First-principles data

With r2SCAN meta-GGA, we obtain for Nb3Al2 [P4/mbm] a CIE L* of 76, a CIELAB red-green coordinate a* of 0.00, a colour coordinate b* of 0.00 and a metric chroma C*_ab of 0.00.

Calculations on Y3RhPt2Zn2Sn [Amm2] with r2SCAN meta-GGA yield an E_form of -1.0 eV/atom.

Calculations on Tb2Co2I [P63/mmc] with r2SCAN meta-GGA yield an absolute value of eQV_zz/h at the iodine nucleus of 230 MHz and a frequency of the uppermost I NQR line of 68.9 MHz.

With r2SCAN meta-GGA, we obtain for YPd5Ge [P4/mmm] a reflectivity for light of wavelength 450 nm of 57 %, a reflectivity for light of wavelength 550 nm of 58 %, a reflectivity for light of wavelength 633 nm of 55 % and a reflectivity for light of wavelength 650 nm of 55 %.

With r2SCAN+rVV10 shifted to the HSE06 gap, we obtain for C24H26N4O14 [P-1] an index of refraction at 589 nm for light polarized 20° from the c-axis of 1.54, a n(589 nm) at 26° from the a axis of 1.89 and a refractive index for 589 nm light polarised at an angle of 30° to the b-axis of 1.93.

With r2SCAN shifted to the HSE06 gap, we obtain for LuScO3 (lutetium scandium oxide) [Pnma] a RI at 589 nm (along a) of 2.06, a refractive index at 589 nm for light polarized along b of 2.01 and a refractive index at 589 nm for light polarized along c of 2.06.

With r2SCAN meta-GGA, we obtain for Na4OsO5 [I4] a V/N of 12 A^3/atom.

With r2SCAN meta-GGA, we obtain for Y3SbS2 [P-3m1] an imaginary part of the interband dielectric function at 3 eV of 5.3 and an imaginary part of the interband dielectric function at 5 eV of 6.2.

With r2SCAN meta-GGA, we obtain for Co2Ir3 [R-3m] an electric field gradient V_zz at Co of -1.25 ×10²¹ V/m², a η_Q(Co) of 0.00, an absolute value of eQV_zz/h at the cobalt nucleus of 12.7 MHz and a frequency of the uppermost Co NQR line of 2.73 MHz.

Calculations on BaLaAu10 [Pmmm] with r2SCAN meta-GGA yield a barium 5d density of states at the Fermi energy per eV per barium atom of 0.57, a lanthanum 5d density of states at the Fermi energy per eV per lanthanum atom of 1.03, a lanthanum 4f density of states at the Fermi energy per eV per lanthanum atom of 0.11 and a gold 5d density of states at the Fermi energy per eV per gold atom of 0.13.

Calculations on Cs5BiMo4O16 [C2/c] with r2SCAN shifted to the HSE06 gap yield a RI (long-wavelength limit) of 1.88, an electronic dielectric constant of 3.53, a n at 589 nm of 1.92, a static electronic birefringence of 0.013, a Δn(589 nm) of 0.013 and an Abbe number of 30.

With r2SCAN meta-GGA, we obtain for La3Fe2Al3 [C2/m] a lanthanum 5d density of states at the Fermi energy per eV per lanthanum atom of 0.59, a lanthanum 4f density of states at the Fermi energy per eV per lanthanum atom of 0.077, an iron 3d density of states at the Fermi energy per eV per iron atom of 0.55 and an aluminum 3p density of states at the Fermi energy per eV per aluminum atom of 0.34.

Calculations on Sc6CN2 [C2/m] with r2SCAN meta-GGA yield a scandium 3d density of states at the Fermi energy per eV per scandium atom of 0.74, a carbon 2p density of states at the Fermi energy per eV per carbon atom of 0.044 and a nitrogen 2p density of states at the Fermi energy per eV per nitrogen atom of 0.026.

Calculations on CaMgGa2 [Pnma] with r2SCAN meta-GGA yield a σ_abs/V for a small spherical nanoparticle in water at λ = 400–700 nm of 17 μm²/μm³ and a σ_abs/V for a small spherical nanoparticle in water at λ = 700–1350 nm of 6.6 μm²/μm³.

With r2SCAN+rVV10, we obtain for Na2Ce2US6 [C2/m] an electron band mass of 5.20 m_e.

With r2SCAN meta-GGA, we obtain for Zr3Fe20B6 [Fm-3m] a density of electronic states at ε_F of 0.56 per eV per atom.

Calculations on ordered Hf0.5Zr0.5VAs [I4mm] with r2SCAN meta-GGA yield an electronic density of states N(E_F) with SO coupling of 0.50 per eV per atom.

Calculations on Fr2KZnF6 [Fm-3m] with r2SCAN meta-GGA yield an electronic density of states N(E_F) with SO coupling of 0.89 per eV per atom.

With r2SCAN meta-GGA, we obtain for YZrTaN3 [P21/m] a stiffness matrix element C44 of 157 GPa, a stiffness matrix element C55 of 115 GPa, a stiffness matrix element C66 of 124 GPa, a stiffness matrix element C15 of 15.9 GPa, a stiffness matrix element C25 of -11.0 GPa and a stiffness matrix element C35 of 4.3 GPa.

Calculations on FeRh4Ir [Pmmm] with r2SCAN meta-GGA yield a stiffness matrix element C11 of 474 GPa, a stiffness matrix element C12 of 201 GPa, a stiffness matrix element C13 of 123 GPa, a stiffness matrix element C22 of 400 GPa, a stiffness matrix element C23 of 208 GPa and a stiffness matrix element C33 of 456 GPa.

With r2SCAN meta-GGA, we obtain for Mg6PtSn2 [Immm] an imaginary part of the interband dielectric function at 0.5 eV of 41, an imaginary part of the interband dielectric function at 0.75 eV of 28, an imaginary part of the interband dielectric function at 1 eV of 30, an imaginary part of the interband dielectric function at 1.25 eV of 31, an imaginary part of the interband dielectric function at 1.5 eV of 18 and an imaginary part of the interband dielectric function at 2 eV of 8.9.

Calculations on C16H19NO3S [P1] with r2SCAN+rVV10 yield a ⟨V_Bader⟩(C) of 9.1 Å^3, a ⟨V_Bader⟩(H) of 6.5 Å^3, a ⟨V_Bader⟩(O) of 16.0 Å^3, a ⟨V_Bader⟩(N) of 10.8 Å^3 and a ⟨V_Bader⟩(S) of 24.8 Å^3.

With r2SCAN meta-GGA, we obtain for TiMnAl2 [Cmcm] a mean ε2 over 800–2500 nm (interband only, no Drude term) of 33.

With r2SCAN+U, we obtain for Rb3U2Ge2O11 [P21/c] a ⟨V_Bader⟩(Rb) of 27.6 Å^3, a ⟨V_Bader⟩(U) of 15.2 Å^3, a ⟨V_Bader⟩(Ge) of 8.0 Å^3 and a ⟨V_Bader⟩(O) of 17.5 Å^3.

Calculations on Cs3HgH5 [I4/mcm] with r2SCAN shifted to the HSE06 gap yield a RI (long-wavelength limit) of 1.80, an electronic dielectric constant of 3.25, a n at 589 nm of 1.86, a static electronic birefringence of 0.026, a Δn(589 nm) of 0.031 and an Abbe number of 19.

With r2SCAN+U+rVV10, we obtain for Li2SrMnBr6 [R3] a shortest Li–Br distance of 2.62 Å, a shortest Mn–Br distance of 2.69 Å and a shortest Sr–Br distance of 2.98 Å.

With r2SCAN meta-GGA, we obtain for K4CdF6 [R-3c] a density of states effective mass for electrons of 0.58 m_e, a CB effective density of states at 300 K of 1.1e+19 cm^-3, a splitting between the lowest and second-lowest conduction bands of 1.59 eV, a hole effective mass m_p* of 12 m_e, a density-of-states mass m_d* for holes of 17 m_e and a N_v at 300 K of 1.7e+21 cm^-3.

With r2SCAN meta-GGA, we obtain for Co2RuGa3 [P4/mmm] a σ_abs/V for a small spherical nanoparticle in water at λ = 400–700 nm of 18 μm²/μm³ and a σ_abs/V for a small spherical nanoparticle in water at λ = 700–1350 nm of 6.2 μm²/μm³.

Calculations on ordered RbHg1.5Zn0.5F6 [R-3m] with r2SCAN meta-GGA yield a density of electronic states at ε_F of 0.26 per eV per atom.

With r2SCAN meta-GGA, we obtain for TaV3Ga2C2 [P3m1] a shear modulus of 126 GPa, a modulus of elasticity of 309 GPa, a Poisson coefficient of 0.23, a mass density of 8.29 g/cm³, a modulus of hydrostatic compression of 191 GPa and a universal anisotropy factor A_U of 0.17.

Calculations on C20H30N10P2PtS2 [P-1] with r2SCAN+rVV10 yield a compression modulus of 14 GPa.

Calculations on CuIn2Te4 [C2/m] with r2SCAN+rVV10 yield a real part of the dielectric function at 633 nm of 9.9 and an absorptive part ε_2 of the complex permittivity for 633 nm light of 7.5.